When an interstitial Sc atom in Si-I (charge 0, spin 3/2, about Td symmetry, nucleus: Sc with 10 Si at 2.50 to 2.79 Å, part of the defect and with the most spin) is calculated with r²SCAN on HSE06 geometries (remark: transition-metal guests' couplings missed their lab check; the ground state is unsure; sensitive to the k-mesh; the orbital term is left out, and may be large), the a_iso(⁴⁵Sc) is 8.89 MHz and the (A_∥ − a_iso)/2 for the ⁴⁵Sc nucleus is 0.00 MHz. When the reaction C2H4(g) → C2H4* (addition to dangling bonds; one C atom bonds to each site) at two neighbouring atoms of a step's edge (bare C and bare C) on otherwise H-terminated 4H-SiC(0001) with bilayer steps (2.62 nm² cell) is calculated with r²SCAN+rVV10, the product C-C bond distance (shorter of the two bonds formed) is 1.58 angstrom and the C–C interatomic distance in the product geometry, longer of the two new bonds is 1.58 angstrom. We ran ωB97M-V/SMD//B3LYP-D4 with no outer waters on aqueous complex formation ([Ca(H2O)9]^2+ + H2PO4^- = [Ca(H2PO4)(H2O)7]^+ + 2 H2O) (ligand, in any protonation state: phosphate) (remark: this method missed its lab check; the method's mean absolute error on like measurements is 8.1 log units) and found that its log K for binding at 25 °C is 5.8 and its standard free energy of reaction (ΔG°_r, 25 °C) is -33.3 kJ/mol. We ran harmonic transition-state theory on optB88-vdW//rev-vdW-DF2 on the reaction CHNH* → CH* + NH* on Si-terminated C49-TiSi2(021) (axes a < c < b) (remark: the same calculation in rev-vdW-DF2 missed its lab check on barriers) and found that its base-10 logarithm of the forward reaction rate constant in s⁻¹ at 200 °C is 6.9, its base-10 logarithm of the forward reaction rate constant in s⁻¹ at 300 °C is 8.0, its base-10 logarithm of the forward reaction rate constant in s⁻¹ at 400 °C is 8.7 and its lg(k_rev/s⁻¹) at 300 °C, site-normalised, unit coverages is -3.5. We ran RPBE ΔSCF on r²SCAN+rVV10 geometries on an F atom (in CF; bonded to C) of reacted CF2 (split into CF (on Ru) and F (on Al)) on clean (110) surface of RuAl (coverage 1.00 per nm²) (remark: not checked against measurements; other products may be lower) and found that its ΔBE(F 1s) vs. F bonded to C in CF2(g) (adsorbate-free surface work function Φ added) is -4.87 eV. We ran DD-PBE0 on HSE06 geometries on an interstitial H atom next to a N vacancy in sinoite (Si2N2O) (charge -1, spin 1/2, about C1 symmetry, nucleus: N with 3 Si at 1.71 to 1.78 Å, 3.21 Å from the atom with the most spin) (remark: this charge is never the stable one) and found that its isotropic hyperfine parameter A_iso of ¹⁴N is 31.2 MHz, its ¹⁴N anisotropic hyperfine constant b (A∥ = a + 2b) is 2.24 MHz, its C_Q(¹⁴N) is -2.22 MHz and its Voronoi spin population of the atom is 0.056 electrons. We ran PBEsol on rescaled r²SCAN geometries on a freestanding 1.42 nm (100) film of cubic Mo [Im-3m, #229] (9 atomic layers, 300 K, current along [011]) (remark: not checked against measurements) and found that its ballistic conductance normalised to width is 17.8 G₀/nm, its ballistic conductance per unit area is 0.980 ×10¹⁵ S/m², its bulk-normalized ballistic conductance per area is 0.793 and its electrical conductivity normalized to the bulk value for the same constant relaxation time is 0.427. We ran DFT (r2SCAN) on H at an interstitial site in a-InGaZnO4 (charge -1, with H bonded to Zn at 1.71 Å, In at 1.86 Å, and 2.43 Å from the nearest O) (remark: a learned potential made the glass; this method's wavenumbers just missed their lab check) and found that its harmonic ν_max of H is 1660 1/cm and its Bader charge of the hydrogen atom is -0.44 e.